First-principles data

## clean Si(001)-2×1, strained by −3.0% in its plane, reaction Ge2H6(g) → GeH3* + GeH3* (dissociative adsorption; the two halves go to facing atoms of two dimer rows) at whichever two nearby dimer atoms give the lowest path (bare Si and bare Si), 2.22 nm² cell
transition-state theory on rev-vdW-DF2//r2SCAN+rVV10 results
remark: r2SCAN+rVV10 missed its lab check on barriers; a state with two lone dangling bonds may have a lower, spin-polarized form
log10 of the rate coefficient in s⁻¹ for crossing the barrier out of the adsorbed state at 800 °C: 9.4
log10 of the rate coefficient in s⁻¹ for crossing the barrier out of the adsorbed state at 1000 °C: 9.9

## α-cristobalite SiO2(101) slab with 4.9 single Si–OH groups per square nanometer of surface, reaction O-SiH2I* + NH2 → O-SiHI* + NH3 (hydrogen abstraction by a radical; following O-H* + SiH2I2 → O-SiH2I* + HI; the grafted Si is bonded to one O of the surface), 1.63 nm² supercell
transition-state theory on r2SCAN+rVV10 results
remark: not checked against measurements; depends by tenths of an eV on whether the radical is hydrogen-bonded; depends on whether the radical takes a hydrogen bond
common logarithm of the rate coefficient in s⁻¹ for reaction from the adsorbed state at T = 100 °C: 11.0
common logarithm of the rate coefficient in s⁻¹ for reaction from the adsorbed state at T = 200 °C: 11.1
common logarithm of the rate coefficient in s⁻¹ for reaction from the adsorbed state at T = 300 °C: 11.2
common logarithm of the rate coefficient in s⁻¹ for reaction from the adsorbed state at T = 400 °C: 11.3